As measured, TiO2 (anatase, I41/amd) has an ionisation energy of 7.3 eV (valence band maximum relative to vacuum). According to DFT-PBEsol, the (010) face of brookite (TiO₂) (13.8 Å thick layer) has an ionization potential of 7.79 eV.

According to vdW-DF2, a B₂NP(112̄0) slab (R3m) (8.7 Å thick layer) (remark: doubtful: it includes the strain energy of another functional's geometry) has a surface formation energy of 0.30 J/m².

At the PBEsol+D3(BJ) level, a sheet of Sn2GeSSe5 (Cm) (2 layers) (remark: doubtful) shows an electron affinity of 5.41 eV.

According to DFT-PBEsol, a (11-20) film of CoNiSi4 (about 9 Å thick ({110} on the underlying cubic axes)) has a calculated energy gap of 0.00 eV.

At the DFT-PBE level, InGa2Al2PAs4 (Cm) shows a hole effective mass (harmonic mean over directions) of 0.132 m0 and a ΔH_mix relative to In₃Al₂PAs₄ (Cm) and Ga₃Al₂PAs₄ (Cm) of 7.721 meV/atom.

According to MACE-MPA-0 (machine-learned potential), a Va_Hf⁰ center (site 2 of 2) in Hf₂ZrTiO₈ (Pm) (24-atom simulation cell, with respect to the elemental phases) has a formation enthalpy of 13.31 eV.

At the DFT-PBEsol level, Hg₃Mg₃Se₄S₂ (Cm) shows an electron band mass of 0.06 m0.

According to DFT-PBE, an In(111) slab (Fm3̄m) (8.3 Å thick layer) has a ⟨d_NN⟩ of 3.346 Å, a slab thickness between the outermost nuclei of 5.431 Å and a shortest nearest-neighbor distance of 3.346 Å.

In the lab, undoped Ga2Se3 (β, Cc) shows a band gap of 1.98 eV (300 K, electrical). According to PBE+D3, a Si_Ga center (site 1 of 2) in monoclinic Ga₂Se₃ (Si doping level: 8.33%) has a calculated largest spacing between adjacent energy levels near the Fermi level of 0.884 eV and a calculated energy separation between the highest filled and lowest empty states of 0.000 eV.

At the DFT-PBE level, a rock-salt ZrN(001) slab (6.9 Å thick layer) shows a ⟨d_NN⟩ of 2.228 Å, a slab thickness between the outermost nuclei of 4.747 Å and a shortest nearest-neighbor distance of 2.157 Å.

According to DFT-r2SCAN, a CaCuP(112̄0) slab (P6₃/mmc) (4.0 Å thick layer) has an ionization potential of 3.83 eV.

At the DFT (LDA) level, a Ba_Sr center in Sr₂TiRuO₆ (P4/mmm) (1/8 substitution) shows an electronic density of states near the Fermi level (within about 0.4 eV) of 0.347 states/eV per atom.

Experimentally, SiC (4H, P63mc) has a work function of 4.5 eV. At the revPBE level, a SiC(112̄0) slab (R3m) (7.7 Å thick layer) shows a WF of 4.69 eV.

According to DFT-PBEsol, Ti7C2N5 (C2/m) has a shortest nearest-neighbor distance of 2.086 Å.

At the DFT (LDA) level, a MoGeSi(110) slab (I4mm) (7.0 Å thick layer) shows a WF of 4.50 eV.

According to DFT-PBE, a ZrAlN₂(101̄0) slab (P3̄m1) (10.4 Å thick layer) has a surface formation energy of 1.59 J/m².

At the DFT-HSE06 level, a sheet of BP shows an ionization potential of 5.45 eV.

According to revPBE+D3, an alpha-cristobalite GeO₂(001) slab (P4₁2₁2) (9.1 Å thick layer) has an electron affinity of 5.97 eV.

At the DFT-PBE level, CdInGaO₄ (Imma) shows an electron band mass of 0.16 m0.

According to DFT-PBEsol, a beta-Sn₃N₄(0001) slab (P6₃/m) (5.2 Å thick layer) has a ⟨d_NN⟩ of 2.010 Å, a slab thickness between the outermost nuclei of 4.799 Å and a shortest nearest-neighbor distance of 1.938 Å.

At the PBE+D3 level, the (11-20) surface of MgZnO2 (P3m1) (8.2 Å film) shows an ionization potential of 5.46 eV.

According to PBE+D3(BJ), an InGaSbAs(112̄0) slab (R3m) (8.6 Å thick layer) (remark: doubtful: it includes the strain energy of another functional's geometry) has a surface formation energy of 0.65 J/m².

According to DFT-PBE, a Zr₂GaBi(010) slab (Amm2) (7.8 Å thick layer) has a WF of 3.87 eV.

At the DFT-PBE level, Pb₂SnSeTe₂ (P3̄m1) shows a calculated energy gap of 0.38 eV.

According to DFT-PBEsol, HfZrTi₂N₂ (Cmmm) has an atomic volume of 13.7 A^3/atom.

According to DFT-PBEsol, the (001) face of osbornite (TiN) (6.3 Å thick layer) has a ⟨d_NN⟩ of 2.042 Å, a slab thickness between the outermost nuclei of 4.350 Å and a shortest nearest-neighbor distance of 1.975 Å.

At the DFT-HSE06 level, an α-Rh₂O₃(0001) slab (9.4 Å thick layer) shows an ionization potential of 6.10 eV.

According to DFT-PBEsol, a Ta_Nb center in tetragonal spinel LiZnNbO₄ (1/4 substitution) has a unit-cell parameter a of 6.066 Å, a lattice parameter c of 8.354 Å, an average distance from the dopant site to its 6 nearest neighbors of 2.002 Å and a change in cell volume per atom of 0.150 %.

According to DFT (LDA), a sheet of HfZr2TiS8 (Amm2) (2 layers) has a calculated energy gap of 0.63 eV.

At the DFT-r2SCAN level, the (010) surface of Fe2Co2PtNi (Amm2) (7.3 Å film) shows an electronic density of states near the Fermi level (within about 0.2 eV) of 0.718 states/eV per atom, a near-E_F spin polarization of -57.90 % and a largest atomic spin magnetic moment of 3.166 μ_B.

According to DFT-PBE, a B2 HfCo(110) slab (Pm3̄m) (11.2 Å thick layer) has a ⟨d_NN⟩ of 2.641 Å, a slab thickness between the outermost nuclei of 8.974 Å and a shortest nearest-neighbor distance of 2.522 Å.

At the DFT (LDA) level, a Sc_Ta center in TaMoS₂Se₂ (P3m1) (1/4 substitution) (remark: doubtful: it includes the strain energy of another functional's geometry) shows an energy of substitution of -0.57 eV.